Computed values

1. Sr2HFCl2 in P-4m2, substitutional I impurity at the Cl site, 1 out of 16: mBEEF (remark: doubtful: it includes the strain energy of another functional's geometry) substitution energy 1.7 eV
2. Y3ScO6 in R-3, P substituting for O (site 2 of 2), 1 in 24: r²SCAN+rVV10 substitution energy 7.0 eV